{"compound": "pristine CoSi2(111) terminated by a complete Si–Co–Si triple layer", "system": "surface Co atom (bonded to 7 Si, and to Br of the adsorbate; 0.5 Å below the adsorbate-free surface's top heavy atom; one of 2 alike) beside reacted SiBr4 (split into Br2Si (on Co and Si) and 2 × Br (on Co and Si)), coverage 0.91 per nm²", "method": "r2SCAN+rVV10", "remark": "other products may be lower", "shortest bond length Co-Si [Å]": 2.27, "longest bond length Co-Si [Å]": 2.36, "bond length Co-Br (to the adsorbate) [Å]": 2.51}